Computed values

r2SCAN+rVV10 run on defect chalcopyrite ZnAl2Se4, (101) facet finished: specific surface energy = 0.8 J m⁻²
r2SCAN+rVV10 run on Ga2BiAs (I-42d), (116) surface finished: specific surface energy = 0.7 J m⁻²
r²SCAN run on SrMg8Hg3Zn4S16 (I-4m2), (114) surface finished: specific surface energy = 0.5 J m⁻²
r²SCAN run on Hf2Ni4Cu3 (C2/m), (100) surface, no spin finished: specific surface energy = 2.1 J m⁻²
r2SCAN+rVV10 run on BPS4 (I222), (013) facet finished: specific surface energy = 0.1 J m⁻²
r²SCAN run on Sc16Co24Ir7As (C2/m), (001) facet finished: specific surface energy = 2.1 J m⁻²
r2SCAN+rVV10 run on YAgTe2 (P-42_1m), (102) facet finished: specific surface energy = 0.6 J m⁻²
r²SCAN run on Ca3Pd6Bi5 (Immm), (011) facet finished: specific surface energy = 0.6 J m⁻²
r²SCAN run on MgZn7Sn8As16 (I-4), (106) surface finished: specific surface energy = 0.7 J m⁻²
r2SCAN+rVV10 run on Ca2ZnP2 (Cmc2_1), (001) facet finished: specific surface energy = 1.0 J m⁻²
r2SCAN+rVV10 run on cubic LaTiO3 (Pm-3m), (221) facet finished: specific surface energy = 1.6 J m⁻²
RPBE run on shandite-type Pd3Pb2S2, (0001) facet finished: specific surface energy = 0.2 J m⁻²
r²SCAN run on CNGS (Ca3Ga3NbSi2O14), (11-21) facet finished: specific surface energy = 1.1 J m⁻²
r2SCAN+rVV10 run on P4O9 (R-3c), (0001) surface finished: specific surface energy = 0.3 J m⁻²
r2SCAN+rVV10 run on La16MoPd15Sb32 (I-42m), (110) surface finished: specific surface energy = 1.1 J m⁻²
r²SCAN run on chalcopyrite CdGeP2, (116) facet finished: specific surface energy = 0.8 J m⁻²
r²SCAN run on Mn2CoGe (Imm2), (100) facet finished: specific surface energy = 1.6 J m⁻²
r²SCAN run on Sr7MgTa16O48 (Cm), (021) facet finished: specific surface energy = 1.2 J m⁻²
r²SCAN run on FeSi-type CoGe, (110) facet finished: specific surface energy = 1.2 J m⁻²
r²SCAN run on PdTl (P6_3/mmc), (10-10) facet finished: specific surface energy = 0.7 J m⁻²
r²SCAN run on Ni3In6Pb (Pmmn), (011) surface, no spin finished: specific surface energy = 0.7 J m⁻²
r²SCAN run on CoNi3Ge4 (Pm), (101) facet finished: specific surface energy = 1.6 J m⁻²
r²SCAN run on Hf3FeSi3 (C2/m), (100) facet finished: specific surface energy = 2.2 J m⁻²
r²SCAN run on TiFe5 (Cmmm), (201) facet finished: specific surface energy = 2.5 J m⁻²
r²SCAN run on Lu15InO16Se8 (Cm), (120) facet finished: specific surface energy = 0.7 J m⁻²
r2SCAN+rVV10 run on Tl2CrO4 (Pnma), (102) surface, no spin finished: specific surface energy = 0.3 J m⁻²
r²SCAN run on GaBF4 (I-42m), (114) facet finished: specific surface energy = 0.1 J m⁻²
r²SCAN run on Ba2SiTe4 (P2_1/m), (011) facet finished: specific surface energy = 0.2 J m⁻²
r²SCAN run on CaLaGa3O7 (Cmm2), (131) facet finished: specific surface energy = 1.2 J m⁻²
r²SCAN run on V5Si (Cmmm), (001) surface finished: specific surface energy = 2.4 J m⁻²
r²SCAN run on Na3GdI2Br4 (C2), (001) facet finished: specific surface energy = 0.1 J m⁻²
r²SCAN run on Li2BaTe2 (I4/mmm), (102) surface finished: specific surface energy = 0.4 J m⁻²